ordered Cs0.75Rb0.25Cl [Cmmm], (001) biaxial strain, ε = +1%
functional: PBE
longest distance from Rb to its first shell of neighbours: 3.566 Å
strain normal to the (001) plane: -0.294 %